The point defect F_{O} in MgMoO4·H2O (P-1) (2i site at (0.14, 0.63, 0.83)) was studied in r2SCAN with HSE06 band edges, where its unpaired-spin count for q = +1 equals 0.00 and its unpaired-spin count for q = 0 equals 1.